Formula  Symmetry  System  Theory  Remark  Result
V6CrOs5  Immm  -  r2SCAN meta-GGA  -  bulk modulus B0 301 GPa
Sc3Mn2PdGe3  Amm2  neutral scandium vacancy defect (Vac_Sc) (site 1 of 2), 36-atom host supercell, chemical potentials taken from the elemental phases  r2SCAN meta-GGA  not the ground state; doubtful  defect formation enthalpy ΔHf 3.56 eV
NaInTiF6  P312  O substituting for F, 1 in 18  DFT (PBEsol)  -  substitution energy E_sub 2.31 eV
CdZn2O3  Pm  nitrogen-for-oxygen substitution (N_O) (site 4 of 6), 8.33% N substitution  DD-r2SCANH  -  theoretical largest energy gap near the Fermi level 1.681 eV; theoretical energy gap between occupied and unoccupied states 1.681 eV; total magnetic moment per cell 1 μB; highest spin magnetic moment among all atomic sites 0.649 μB
ScGeSe3  Cmc2_1  sheet, 2-layer stack  HSEsol  -  theoretical electronic band gap 0.00 eV
Mn5ZnGa2  I4/mmm  -  DFT (PBEsol)  doubtful  transverse sound velocity vt of the polycrystalline aggregate 3.214 km s⁻¹; θD from elastic constants 461.1 K
γ-WO3  -  silicon-for-tungsten substitution (Si_W) (site 2 of 2), sublattice concentration 1/8  r2SCAN+rVV10  -  total magnetic moment per cell 2 μB; highest spin magnetic moment among all atomic sites 0.702 μB
Rb2IrClBr5  I4mm  -  SCAN+rVV10  -  electronic density of states near the Fermi level (within about 0.4 eV) 0.595 states/eV per atom; spin polarization near the Fermi level -42.34 %; highest spin magnetic moment among all atomic sites 0.594 μB
face-centered cubic Pd  -  rhenium at a substitutional site (Re_Pd), 6.25% Re substitution  r2SCAN meta-GGA  -  electronic density of states near the Fermi level (within about 0.4 eV) 1.223 states/eV per atom
Y2Ir2O7  Fd-3m  antimony-for-iridium substitution (Sb_Ir), sublattice concentration 1/8  r2SCAN meta-GGA  -  electronic density of states near the Fermi level (within about 0.4 eV) 0.355 states/eV per atom
ordered InTe0.5Se0.5  P-3m1  -  r2SCAN+D3(BJ)  -  direction-averaged hole mass mh (harmonic mean) 0.178 m₀
Ag3Te  P63/mmc  (0001) surface, 7.1 Å film  r2SCAN+SOC  -  WF 4.13 eV